Within r2SCAN+rVV10, AbA BcB-stacked Janus bilayer MoSSe (Se-Mo-S/S-Mo-Se) (1 GPa out-of-plane compression, bottom-to-top site notation, anions capitalized) (remark: not checked against measurements) is found to have an interlayer spacing d (between the facing atomic planes) of 2.952 Å, an out-of-plane potential difference (top minus bottom, in vacuum) of -81.7 mV, a rigid-layer shear mode frequency of 22.2 cm⁻¹, a layer-breathing mode (LBM) frequency for rigid layers of 38.8 cm⁻¹, an energy spacing between the highest and second-highest valence bands at K of 85 meV and a difference in mean electrostatic potential at the atomic sites (upper layer minus lower) of -80.0 mV.
a bilayer of α-In2Se3-type Ga2Te3 (fourfold side down) in AbBcA CaAbC stacking (stacking written from the bottom layer up, anion sites capitalized) was studied in r2SCAN+rVV10 (remark: rough, as the gap is nearly or fully closed; a layer's own planes slip at some shifts, so it may keep its form only by symmetry), where its interlayer spacing d (between the facing atomic planes) equals 3.487 Å, its rigid-layer shear mode frequency equals 10.4 cm⁻¹ and its layer-breathing mode (LBM) frequency for rigid layers equals 19.0 cm⁻¹.